Simulation summary

formula & space group & system & theory & result \\
\hline
In$_6$GaP$_4$As$_3$ & Cm, No. 8 & neutral interstitial Li ($\mathrm{Li_{i}}$), supercell size: 28 atoms & r2SCAN & maximum change in position of a host atom 0.085 Å \\
ordered Hg$_{0.5}$Mg$_{0.25}$Zn$_{0.25}$Se & I-4, No. 82 & - & r2SCAN & modulus of rigidity (Hill average) 17.76 GPa; isotropic Young's modulus in the Voigt–Reuss–Hill (VRH) scheme 47.95 GPa; ω$_{max}$(Γ) of the simulation cell 289.8 1/cm; mixing enthalpy with respect to I-42d HgZnSe$_2$ and I-42d HgMgSe$_2$ 2.744 meV atom⁻¹; ν$_{VRH}$ 0.350; longitudinal sound velocity v$_l$ (polycrystalline) 3.513 km/s \\